First-principles data

In2NiCa (Cmcm) (element: In) was studied in r2SCAN, harmonic, where its one-dimensional root-mean-square displacement of indium at 298 K from r2SCAN equals 0.094 angstrom.